Simulation summary

compound  case  functional  remark  result
methylated a-SiO2 representing SiOCH, with surface densities of 2.8 nm⁻² for Si-CH3 and 1.4 nm⁻² for OH  reaction PH3 → PH2* + H* (with the H going to the surface's O, opening one of the surface's Si-O bonds), 1.45 nm² cell  optB88-vdW//r²SCAN+rVV10  r2SCAN+rVV10 missed its lab check on barriers; a lower path may exist; one patch of a glass that a learned potential made; the slab may have a lower form  activation barrier relative to the adsorbed state 2.90 eV; ETS − E(separated reactants) 2.39 eV
Si(111), with one H on each top Si atom  etch step (*Si)GeHF2 + HCl(g) → *SiH + GeHClF2(g) (HCl breaking the last Ge-Si back bond), 1.15 nm² cell  r²SCAN+rVV10  this method missed its lab check on barriers  Ea (from the adsorbed state) 1.65 eV; relative TS energy (separated reactants = 0) 1.38 eV; energy barrier for the back reaction from the adsorbed product complex 1.73 eV